- aqueous [In(C4H4O5)(H2O)3]⁺, octahedral, singlet, ligand bound by 1 alcohol OH and 2 carboxyl O, protonated at coordinated alcohol O; ligand, in any protonation state: L-malate: ωB97M-V/SMD//B3LYP-D4 with no outer waters minimum WBI of the In–O bonds to the ligand's carboxyl donor atoms 0.39, greatest Wiberg BO of any In–O(carboxy) bond 0.41, Wiberg bond order from In to the ligand's alcohol OH 0.26, minimum In–water Wiberg bond order 0.31, maximum indium–water bond order (Wiberg) 0.32
- [In(C4H5NO4)(H2O)3]+ in aqueous media, octahedral, singlet, ligand bound by 1 amine N and 2 carboxyl O; ligand, in any protonation state: L-aspartate: ωB97M-V/SMD//B3LYP-D4 with no outer waters minimum WBI of the In–O bonds to the ligand's carboxyl donor atoms 0.36, greatest Wiberg BO of any In–O(carboxy) bond 0.39, In-N(amine) bond order (Wiberg) 0.36, minimum In–water Wiberg bond order 0.30, maximum indium–water bond order (Wiberg) 0.31